Simulation summary

crystal & symmetry & theory & result \\
\hline
C20H8S2 & P21/c, No. 14 & r²SCAN+rVV10 & C–H nearest-neighbor distance 1.08 Å; nearest-neighbour spacing d(C–C) 1.38 Å; C–S nearest-neighbor distance 1.77 Å \\
C10H8F3LiN4O & P-1, No. 2 & r²SCAN+rVV10 & C–H nearest-neighbor distance 1.09 Å; C–N nearest-neighbor distance 1.15 Å; C–F nearest-neighbor distance 1.34 Å; C–O nearest-neighbor distance 1.44 Å; Li–O nearest-neighbor distance 1.94 Å \\
intermetallic Ca3Cu7Ag2 & R-3m, No. 166 & r2SCAN & nearest-neighbour spacing d(Cu–Cu) 2.56 Å; Cu–Ag nearest-neighbor distance 2.66 Å; Ca–Cu nearest-neighbor distance 2.98 Å; Ca–Ag nearest-neighbor distance 3.02 Å \\
samarium chromium boride (SmCr2B6) & Immm, No. 71 & r2SCAN & nearest-neighbour spacing d(B–B) 1.75 Å; Cr–B nearest-neighbor distance 2.13 Å; Sm–B nearest-neighbor distance 2.83 Å \\
intermetallic Ta2V3Mo3 & Immm, No. 71 & r2SCAN & V–Mo nearest-neighbor distance 2.57 Å; Ta–Mo nearest-neighbor distance 2.72 Å \\
BaFe(SO4)2 & P-1, No. 2 & r²SCAN+U & S–O nearest-neighbor distance 1.47 Å; Fe–O nearest-neighbor distance 2.07 Å; Ba–O nearest-neighbor distance 2.91 Å \\
barium bismuth sulfide (Ba4Bi2S) & C2/m, No. 12 & r²SCAN+rVV10 & Ba–S nearest-neighbor distance 3.17 Å; Ba–Bi nearest-neighbor distance 3.53 Å \\
La2GeSi & Amm2, No. 38 & r2SCAN & Ge–Si nearest-neighbor distance 2.59 Å; La–Si nearest-neighbor distance 3.16 Å; La–Ge nearest-neighbor distance 3.17 Å \\